DFT results

Compound	Symmetry	Functional	Reflectivity at 450 nm [%]	Reflectivity at 550 nm [%]	Reflectivity at 633 nm [%]	Reflectivity at 650 nm [%]
CaMg₁₂	I4/mmm, no. 139	r2SCAN meta-GGA	86	85	86	86
K₃Hg₄	Immm, no. 71	r2SCAN meta-GGA	26	24	42	47
La₂NiPtP₂	P6̄m2, no. 187	r2SCAN meta-GGA	34	43	40	40
Pd₂Te₃Se	C2/m, no. 12	r2SCAN+rVV10	62	61	60	60